DFT results

1. ZrN [No. 194]: r2SCAN meta-GGA (remark: doubtful) Fermi-surface average of vF 4.912 10⁵ m/s
2. Li2NbTaO6 [No. 148], R-3-type order, 100% pairs of dissimilar atoms: DFT (PBE) formation energy from the elements -2.64 eV per atom
3. InSn [No. 194]: DFT (PBEsol) crystallographic density Dx 6.931 g cm⁻³, nearest-neighbor distance averaged over all atoms 3.046 Å, a-axis length 4.475 Å, c 6.453 Å, mean distance d_avg of the 8 nearest atoms from the In site 3.091 Å
4. Bi4O3S3 [No. 10]: DFT (PBEsol) formation energy from the elements -0.61 eV per atom
5. Sn2CGe [No. 160]: WC formation energy from the elements 0.66 eV per atom
6. In4AlNAs4 [No. 8]: r2SCAN meta-GGA mean distance d_avg of the 4 nearest atoms from the N site 2.192 Å
7. Al3As2PO12 [No. 5], under uniaxial strain of +0.8% in the [001] direction: CHGNet 0.3.0 (machine-learned potential) mean atomic volume 14.8 Å³/atom
8. Re3B [No. 63], -1.5% equibiaxial strain in (001): DFT (PBE) D(E) averaged from about 0.2 eV below to about 0.2 eV above EF 0.563 states/eV per atom
9. NbSiCSn [P3m1]: DFT (PBE) crystallographic density Dx 5.886 g cm⁻³, nearest-neighbor distance averaged over all atoms 2.103 Å, a-axis length 3.283 Å, c 7.608 Å, mean distance d_avg of the 4 nearest atoms from the Nb site 2.730 Å
10. Sn3Ge3N8 [Imm2]: MACE-MPA-0+D3(BJ) (machine-learned potential) Debye characteristic temperature from elastic data 552.6 K
11. Ba2GaNbO6 [No. 25]: DFT (PBE) formation energy from the elements -2.62 eV per atom
12. WS2, 2D form, under an in-plane biaxial strain of +1%: GFN1-xTB (tight binding) energy difference ΔE with respect to the unstrained lattice 2.542 meV atom⁻¹, mean normal membrane stress (tension positive) 1.342 N/m
13. TiNiSi [No. 189]: DFT (PBEsol) crystallographic density Dx 5.826 g cm⁻³, nearest-neighbor distance averaged over all atoms 2.404 Å, a-axis length 6.038 Å, c 3.646 Å, mean distance d_avg of the 12 nearest atoms from the Ni site 2.618 Å
14. Cu2CdSiSe4 [I-4], +1.5% uniaxial strain along [001]: DFT (PBEsol) a-axis length 5.574 Å, c 11.41 Å, crystallographic density Dx 5.466 g cm⁻³, nearest-neighbor distance averaged over all atoms 2.381 Å, shortest Cu–neighbor distance in the first coordination shell 2.388 Å, maximum first-shell bond length around copper 2.420 Å
15. Sr2Hg4TlIn [No. 166], under uniaxial strain of -1.2% in the [0001] direction: DFT-LDA D(E) averaged from about 0.2 eV below to about 0.2 eV above EF 0.481 states/eV per atom
16. Fe5Co2Ni3 [No. 123], [001]–[110] shear strain: +2.25%: MACE-MPA-0 (machine-learned potential) energy difference ΔE with respect to the unstrained lattice 1.829 meV atom⁻¹, shear stress τ 2.271 GPa